MgMnTeO6 [P312] by r2SCAN+U -> absolute value of the spin moment μS at the Mn site (SOC included) 2.59 μ_B
Hf6Co5 [Immm] by DFT-r2SCAN -> absolute value of the spin moment μS at the Hf site (SOC included) 0.19 μ_B, spin contribution to the total magnetic moment with SOC 3.32 μB per formula unit